Formula; System; Method; Remark; √(C_33^D/ρ) [km/s]
calcium- and tantalum-codoped wurtzite AlN, with 25% and 12.5% of cation sites occupied, respectively; stress-free, Al30Ca12Ta6N48 SQS supercell, one configuration; r2SCAN+rVV10; -; 6.47
Al0.67Sc0.33N (wurtzite), B content 16.7% of cation sites; (0001) film, equibiaxial strain -2%, one SQS realization, cell contents Al24Sc16B8N48; LDA; not checked against measurements; 8.64